DFT results

Task: estimate the rev-vdW-DF2//r2SCAN+rVV10 result for the reaction O-GaEt2* + O3 → O-GaEt(OOOEt)* (oxidant's insertion; following O-H* + GaEt3 → O-GaEt2* + C2H6; the grafted Ga is bonded to one O and one OH of the surface) on α-cristobalite SiO2(101) with 4.9 Q3 silanols (single Si-OH) per nm² (1.63 nm² cell) (remark: not checked against measurements; a barrierless path may exist; a higher saddle may lie on the way; one determinant describes ozone poorly; the saddle covers only a later part of the step).
Answer: activation energy from the start of the reaction path 0.00 eV and transition state energy with respect to the isolated reactants -0.71 eV